DFT results

| Compound | Space group | Case | Theory | Remark | Result |
|---|---|---|---|---|---|
| Cr2PAs | Pmn21 | - | DFT (PBE) | - | density of states within about 0.2 eV of the Fermi energy 0.922 states/eV per atom |
| 4H-Ag | P63/mmc | - | PBE+D4 | - | density of states within about 0.2 eV of the Fermi energy 0.269 states/eV per atom; mean Fermi speed 13.78 10⁵ m/s |
| InGaSb2 | Cm | (010) surface, 11.3 Å film | DFT (PBEsol) | - | density of states within about 0.2 eV of the Fermi energy 0.350 states/eV per atom |
| VNbAs2Br2 | Cm | - | DFT (PBE) | - | density of states within about 0.2 eV of the Fermi energy 0.664 states/eV per atom; spin polarization around the Fermi energy -35.00 %; largest atomic spin magnetic moment 1.125 Bohr magnetons |
| MnSe (manganese selenide) | Fm-3m | (001) facet, d_slab = 5.2 Å | DFT (PBEsol) | not the ground state | density of states within about 0.2 eV of the Fermi energy 0.505 states/eV per atom; spin polarization around the Fermi energy -19.36 %; largest atomic spin magnetic moment 4.071 Bohr magnetons |
| Ni2GeSi | P21/m | - | DFT (PBEsol) | - | density of states within about 0.2 eV of the Fermi energy 0.319 states/eV per atom |
| CrB-type CaSi (001) surface | - | d_slab = 9.7 Å | DFT (PBE) | doubtful | density of states within about 0.2 eV of the Fermi energy 0.248 states/eV per atom |
| Cu2Sb (copper antimonide) | - | thin film exposing the (001) face, ~12 Å thick | r2SCAN meta-GGA | - | density of states within about 0.2 eV of the Fermi energy 0.368 states/eV per atom |
| HfZrSi2 (hafnium zirconium silicide) | Pmc21 | - | DFT (PBEsol) | - | density of states within about 0.2 eV of the Fermi energy 0.237 states/eV per atom |
| D023 Al3Zr (100) surface | - | d_slab = 4.0 Å | DFT (PBEsol) | doubtful | density of states within about 0.2 eV of the Fermi energy 0.688 states/eV per atom |
| Sb3ScSeTe2 (11-20) surface | R3m | d_slab = 4.2 Å | DFT (PBE) | doubtful | density of states within about 0.2 eV of the Fermi energy 0.302 states/eV per atom |
| YbSi | - | (001) film, about 8 Å thick, with C for the outermost Si | DFT (PBEsol) | doubtful | density of states within about 0.2 eV of the Fermi energy 0.581 states/eV per atom |